- RbBrCl2 (R-3m), (0001)-plane biaxial strain: +1%: r²SCAN energy relative to the unstrained structure 0.343 meV atom⁻¹, direction-averaged in-plane stress σip (positive for tension) 0.306 GPa
- PtPd2Au (P4/mmm), (001)-plane biaxial strain: +1%: r²SCAN (remark: doubtful) energy relative to the unstrained structure 1.202 meV atom⁻¹
- chalcopyrite AgGaSe2 (I-42d), +0.75% shear strain between [110] and [001]: PET-OMAD-S (machine-learned potential) energy relative to the unstrained structure 0.110 meV atom⁻¹, shear stress σs 0.166 GPa
- rock-salt SnTe (Fm-3m), +1% uniaxial strain along [111]: PET-OMat-S (machine-learned potential) energy relative to the unstrained structure 0.311 meV atom⁻¹, axial stress under uniaxial loading (tensile positive) 0.301 GPa
- D024 TiPt3, +1.5% (10-10) biaxial strain, out-of-plane dimension fixed: MEAM (force field) energy relative to the unstrained structure 11.54 meV atom⁻¹, direction-averaged in-plane stress σip (positive for tension) 7.697 GPa
- Ta2MoPd9 (P4/mmm), (001)-plane biaxial strain: +1.2%: EAM (force field) energy relative to the unstrained structure -0.200 meV atom⁻¹, direction-averaged in-plane stress σip (positive for tension) -0.637 GPa
- Sc8AsPBi6 (Immm), +0.5% biaxial strain in the (100) plane: SevenNet-l3i5 (machine-learned potential) energy relative to the unstrained structure 0.356 meV atom⁻¹, direction-averaged in-plane stress σip (positive for tension) 0.445 GPa
- Sn3GeTe4 (P2/c), -1.5% uniaxial strain along [001]: GGA-PBEsol energy relative to the unstrained structure 0.954 meV atom⁻¹, axial stress under uniaxial loading (tensile positive) -0.704 GPa
- SrMg2Hg2 (I4/mmm), (100)-plane biaxial strain: +0.8%: r²SCAN (remark: doubtful: the k-mesh, or the interpolation on it, may be too coarse) energy relative to the unstrained structure 0.284 meV atom⁻¹, direction-averaged in-plane stress σip (positive for tension) 0.252 GPa
- BaAgN (C2/c), uniaxial ε_[010] = +2.4%, ε⊥ = 0: r²SCAN energy relative to the unstrained structure 3.020 meV atom⁻¹, axial stress under uniaxial loading (tensile positive) 1.967 GPa
- SrTiV2O8 (P-3m1), (11-20)-plane biaxial strain: +1.2%: PET-OMat-S (machine-learned potential) energy relative to the unstrained structure 1.480 meV atom⁻¹, direction-averaged in-plane stress σip (positive for tension) 1.308 GPa
- Mg3HfTi2Ag6 (Cmmm), -2% uniaxial strain along [100]: MACE-MPA-0 (machine-learned potential) (remark: doubtful: it relaxed to a cell whose proportions differ from the given one's by over 8%) energy relative to the unstrained structure 1.457 meV atom⁻¹, axial stress under uniaxial loading (tensile positive) -1.219 GPa
- TiCo8 (I4/mmm), -2.4% uniaxial strain along [001]: PET-OMat-S (machine-learned potential) energy relative to the unstrained structure 2.585 meV atom⁻¹, axial stress under uniaxial loading (tensile positive) -3.029 GPa
- Cd5HgS3Te3 (Cm), -0.8% biaxial strain in the (001) plane: PET-MAD-S 1.6 (machine-learned potential) energy relative to the unstrained structure 0.793 meV atom⁻¹, direction-averaged in-plane stress σip (positive for tension) -0.504 GPa
- rock-salt CdO, (001)-plane biaxial strain: -0.8%: SevenNet-l3i5 (machine-learned potential) energy relative to the unstrained structure 0.935 meV atom⁻¹, direction-averaged in-plane stress σip (positive for tension) -1.396 GPa
- InGa3BP5 (R3m), (11-20)-plane biaxial strain: -0.75%: GFN1-xTB (tight binding) energy relative to the unstrained structure 1.072 meV atom⁻¹, direction-averaged in-plane stress σip (positive for tension) -1.107 GPa